Calculated properties

r2SCAN+rVV10//rev-vdW-DF2 gives *CH3CH2CHCH2 → *CH3CHCHCH2 + *H over Ru(0001) (remark: the same calculation in rev-vdW-DF2 missed its lab check) an activation energy from the adsorbed reactant of 0.37 eV and an apparent activation energy relative to the gas-phase reactant of -1.54 eV.
RPBE//rev-vdW-DF2 predicts that Mo(PF3)6(ads) → Mo(PF3)5(ads) + PF3(ads) on Mo(110) (remark: only an estimate, as no saddle converged; a reactant or product has no intact minimum; further bonds break past the saddle; the reactant is unbound in this method, so this means little) has an activation energy from the adsorbed reactant of 2.18 eV.
rev-vdW-DF2 predicts that dissociation of adsorbed CCH2CH2C into 2 adsorbed CH2C on Ir(111) (remark: this method missed its lab check) has an activation energy from the adsorbed reactant of 1.54 eV.
RPBE//rev-vdW-DF2 gives decomposition of adsorbed Rh(CH2CHCH2)3 to adsorbed Rh(CH2CHCH2)2 and adsorbed CH2CHCH2 on Rh(111) with 5.1 preadsorbed O atoms per nm² (supercell area of 1.57 nm²) (remark: only an estimate, as no saddle converged; the reactant is unbound in this method, so this means little) an activation energy from the adsorbed reactant of 0.71 eV.